| Crystal | Symmetry | Method | Formation enthalpy [eV/atom] |
|---|---|---|---|
| lead scandium osmium oxide Pb2ScOsO6 | No. 12 | r2SCAN meta-GGA | -1.89 |
| Cs2MgPuO6 | I4/mmm | r2SCAN meta-GGA | -2.13 |